DFT results

Task: estimate the HSE result for GaNbO4 (C2/m).
Answer: net spin moment 0.00 Bohr magnetons per atom